- cubic zinc-blende ZnO with 4.17% of the cations substituted by Ca, σ = 0, single SQS configuration, Zn46Ca2O48: r2SCAN+rVV10 (remark: the same calculation in HSE06 missed its lab check) calculated energy gap (counting any defect levels) 1.2 eV
- amorphous In-Ga-Zn oxide (In:Ga:Zn = 5:1:6), H atom (neighbours Zn at 1.59 Å (which has 3 O), Zn at 1.68 Å (4 O); nearest O at 2.30 and 2.51 Å) at an O vacancy holding one H (charge -1; as H on metal; the missing O was bonded to 2 In and 2 Zn; nearest metals In at 1.6 Å, In at 1.9 Å, In at 2.5 Å, Zn at 2.5 Å and Zn at 2.8 Å): LAK on r2SCAN geometries (remark: such values missed their lab check, which had only other elements; a learned potential made the glass; it may ionize in a larger cell; metals trap two of the electrons, and in HSE06 such forms are almost never as stable as charge +1; includes a lasting rearrangement of the glass) ²H QCC (C_Q) 0.071 MHz, EFG tensor asymmetry 0.41
- HfO2 (Pca2_1), argon interstitial: HSE (remark: the guest may have taken a host atom's site) dNN(Ar–Hf) at q = +2 2.44 Å
- gas-phase electron-impact dissociative ionization SiOClBr + e⁻ → O⁺ + SiClBr + 2e⁻: CCSD(T)//ωB97X-D3(BJ) (remark: not checked against measurements) reaction threshold energy from thermochemistry at 0 K 18.97 eV
- gaseous Mo(O2CH), name: (formato)molybdenum: ωB97M-V//ωB97X-D3(BJ) Mo 5s component of the MO emptied upon vertical ionization 43 %, Mo 4d component of the MO emptied upon vertical ionization 40 %, O 2p component of the MO emptied upon vertical ionization 10 %, share of the vertical-ionization hole orbital not accounted for by the isolated atoms' occupied shells 6 %, rms radius of the hole orbital for vertical ionization 1.7 Å
- W(110) with adsorbed WO3: r2SCAN+rVV10//rev-vdW-DF2 (remark: the same calculation in rev-vdW-DF2 missed its lab check) adsorption energy E_ads (negative = bound) -6.67 eV, E_form (ref. W(s), H2O(g), H2(g)) -3.00 eV
- Si-Si bond cleavage in SiH2(SiH3)-SiH3 (a cluster model of silicon) by NH3 in aqueous solution, direct reaction in 1 M etchant without forming an adduct, 3 extra explicit solvent waters: LC-ωPBE-D3(BJ)/SMD//B3LYP-D4 (remark: this method missed its lab check; the change with temperature is unreliable) log10 of the Eyring rate constant per bond (s⁻¹) at 80 °C and 1 M etchant -12.0
- second intermediate in the aqueous cleavage of the Si-Si bond of SiH(OSiH3)(SiH3)-SiH3 (a cluster model of silicon's native oxide) by OH⁻, 3 further explicit waters, etchant at 1 mol/L, associative path; at this point: with the bond broken and a new group on the center: B3LYP-D4/C-PCM Si–Si_LG distance (LG: leaving group) 4.051 Å
- initially clean Ag(111) after adsorption of 10.4 I atoms per nm², lateral cell area of 0.86 nm²: r2SCAN+rVV10 (remark: a rebuilt layer, which a real surface needn't reach; this method missed its lab check on level shifts) φ 5.50 eV, ΔΦ relative to the unmodified surface 1.00 eV
- gaseous Cr(nacnac)3, nacnac: N,N'-dimethyl-2,4-pentanediiminato: PBE0-D3(BJ) permanent electric dipole moment 0.05 D, E_HOMO -4.70 eV, calculated HOMO-LUMO energy gap 3.88 eV, zero-point vibrational energy (ZPVE) 1540.1 kJ mol⁻¹, entropy at 298 K and standard pressure 826 J/(mol K), harmonic wavenumber of the strongest infrared band 1630 1/cm
- LuRh3B2 (P6/mmm), (0001) single crystal, in-plane transport perpendicular to [11-20], fully diffuse surface scattering (p = 0): r2SCAN + a Boltzmann size-effect model (remark: not checked against measurements; its bulk resistivity comes from a calculation that missed its lab check) resistivity at 295 K for a film thickness of 5 nm 144 μΩ-cm, resistivity at 295 K for a film thickness of 10 nm 116 μΩ-cm, resistivity at 295 K for a film thickness of 20 nm 102 μΩ-cm
- CCHCHCCHCC* dissociation into CHCHC* and CCHCC* on Ru(10-15): optB88-vdW//rev-vdW-DF2 (remark: not checked against measurements) reaction energy E_rxn, non-interacting separate adsorbates 0.16 eV